1. Sr2LaAgSe4 [P2/m]: r²SCAN + SOC valence spin splitting 0.00 meV, valence spin splitting coefficient α 0.00 eV Å, conduction spin splitting 0.00 meV, conduction spin splitting coefficient α 0.00 eV Å
2. Al2Au2La [P4/nmm, no. 129]: r²SCAN mean Bader basin volume (La) 22.3 Å³, mean Bader basin volume (Au) 31.7 Å³, mean Bader basin volume (Al) 9.2 Å³
3. Mn2FeIr [I4/mmm]: r²SCAN + SOC magnetic anisotropy constant 3.74 MJ/m³, magnetic anisotropy energy 0.41 meV per magnetic atom
4. Cr3FeW2 [R-3m, no. 166]: r²SCAN permittivity at 633 nm (ε1) 3.6, permittivity at 633 nm (ε2) 38
5. GaRh4Sn3Sr2 [P-4m2, no. 115]: r²SCAN electrons per atom (filled shells, Sn 5s) 1.4, band centre from the Fermi level (filled shells, Sn 5s) -7.91 eV, electrons per atom (filled shells, Sn 5p) 2.8, band centre from the Fermi level (filled shells, Sn 5p) -3.06 eV
6. LaP6Pt4 [C2/c, no. 15]: r²SCAN plasma frequency 2.28 eV, rms Fermi velocity 3.29 ×10⁵ m/s, resistivity times mean free path 36.4 ×10⁻¹⁶ Ω m², lowest plasma frequency 1.77 eV, highest plasma frequency 2.99 eV, resistivity times mean free path along best axis 26.2 ×10⁻¹⁶ Ω m²
7. PdSnBi [F-43m]: r²SCAN+rVV10 colour CIELAB (L*) 84, colour CIELAB (a*) -4, colour CIELAB (b*) 2, colour CIELAB (C*) 4
8. As4BaSr [Pm, no. 6]: r²SCAN+rVV10 bulk modulus 46 GPa
9. Ga5RhSc6 [Cmmm, no. 65]: r²SCAN elastic constant (C11) 167 GPa, elastic constant (C12) 28.0 GPa, elastic constant (C13) 82.4 GPa, elastic constant (C22) 173 GPa, elastic constant (C23) 75.9 GPa, elastic constant (C33) 116 GPa
10. CoH6KZn [P312, no. 149]: r²SCAN shifted to the HSE06 gap refractive index at 589 nm (across c) 1.96, refractive index at 589 nm (along c) 1.76
11. CGd3I3 [P21/m, no. 11]: r²SCAN+rVV10 formation energy -1.21 eV per atom
12. LiNbO3-type MgO3Sn: GW (G0W0@r²SCAN) computed band gap 4.87 eV; vs measured: MgO3Sn (phase not stated): optical gap = 3.38 eV (film, direct allowed, spray-deposited from 1:1 Mg:Sn solution, annealed at 500 C, Tauc plot)
13. CaO20Ti11 [P-1, no. 2]: r²SCAN+U magnetic moment 0.00 μB per atom
14. Cu2EuS4Si [I-42m, no. 121]: r²SCAN + SOC spin magnetisation 0.53 T
15. CrMn2Pt9 [P4/mmm, no. 123]: r²SCAN shear modulus 91.6 GPa, Young's modulus 243 GPa, Poisson ratio 0.33, density 17.8 g/cm³, hydrostatic bulk modulus 232 GPa, universal anisotropy index 0.34
16. Na5P4SrTa [Cc, no. 9]: r²SCAN distance to the next valence band 0.00 eV